Calculated properties

## Cd2MnS3 (space group P6_3mc, #186), (11-20) biaxial strain, ε = +1%
PET-OMat-S (machine-learned potential) results
remark: not the ground state; without LO-TO splitting
highest phonon wavenumber at q = 0 (without LO–TO splitting): 304 1/cm

## ScV2Al4 (space group I4/mmm, #139)
PBEsol results
remark: without LO-TO splitting
highest phonon wavenumber at q = 0 (without LO–TO splitting): 398 1/cm